PBEsol predicts that a single Co adatom at an A step (with a square microfacet) of Rh(111) has a distance to the nearest Rh atom (at the step's foot) of 2.39 Å, a Bader charge (at the step's foot) of 0.32 e and a magnitude of its Hirshfeld spin moment (at the step's foot) of 2.06 μB.